First-principles data

Calculations on CoNi2Si6 (Immm) (under biaxial strain of +0.75% in the (001) plane) with RPBE (remark: doubtful: it includes the strain energy of another functional's geometry) yield an energy relative to the unstrained structure of -4.978 meV per atom.